DFT results

[PBEsol at r2SCAN's lattice] monoclinic HfO2 (No. 14), N_i–N_i complex, Ci-symmetric center with net charge +4: average distance between the other nitrogen atom of the defect pair and 2 neighboring oxygen atoms = 1.411 Å, average distance between one of the two defect N atoms and 2 neighboring O atoms = 1.411 Å